First-principles data

## NaCuPdH4 [I-4m2]
GGA-PBE results
cell volume per atom: 10.3 Å³/atom